Calculated properties

With r2SCAN, we obtain for the amorphous form of Ta2N (non-spin-polarized, neighbour cutoff = sum of covalent radii + 0.45 Å) (remark: a learned potential made the glass) an average number of Ta atoms in the first coordination shell of N of 5.60, an average number of N atoms in the first coordination shell of Ta of 2.80 and a Ta-Ta partial coordination number of 11.87.